DFT results

* (11-20) ordered In<sub>0.5</sub>Ga<sub>0.5</sub>Te surface [R-3m], 6.3 Å film: PBE N(E) within ~0.2 eV of E<sub>F</sub> 0.274 states/eV per atom
* NaMnSb [P4/nmm], (100) surface, 10.8 Å film: PBEsol (remark: not the ground state) N(E) within ~0.2 eV of E<sub>F</sub> 0.672 states/eV per atom, near-E<sub>F</sub> spin polarization -14.02 %, largest local magnetic moment (spin contribution) 3.533 μB